Calculated properties

Q: What does PET-OMAD-S (machine-learned potential) give for ordered InCaAs0.5Sb0.5 (space group P4mm)?
A: The shear modulus (Hill average) is 21.31 GPa, the Young's modulus (Hill average) is 53.17 GPa, the elastic constant C11 is 53.25 GPa, the elastic constant C12 is 17.46 GPa, the elastic constant C13 is 19.83 GPa and the elastic constant C33 is 113.2 GPa.

Task: estimate the PET-OMAD-S (machine-learned potential) result for WTi3Si2Ge2 (space group Pmm2).
Answer: shear modulus (Hill average) 66.68 GPa, Young's modulus (Hill average) 173.9 GPa, Poisson's ratio (Hill average) 0.304, longitudinal speed of sound in a polycrystal 5.683 km/s, transverse speed of sound in a polycrystal 3.014 km/s and elastic Debye temperature 407.1 K

Q: What does MACE-MPA-0 (machine-learned potential) give for BInP2 (space group P3m1)?
A: The shear modulus (Hill average) is 23.45 GPa, the Young's modulus (Hill average) is 63.31 GPa, the elastic constant C11 is 83.99 GPa, the elastic constant C12 is 40.84 GPa, the elastic constant C13 is 69.54 GPa and the elastic constant C33 is 181.7 GPa.

Q: What does SevenNet-0 (machine-learned potential) give for HfNb2TiSi8 (space group Cm)?
A: The shear modulus (Hill average) is 44.87 GPa, the Young's modulus (Hill average) is 121.9 GPa, the Poisson's ratio (Hill average) is 0.359, the longitudinal speed of sound in a polycrystal is 5.951 km/s, the transverse speed of sound in a polycrystal is 2.793 km/s and the elastic Debye temperature is 376.9 K.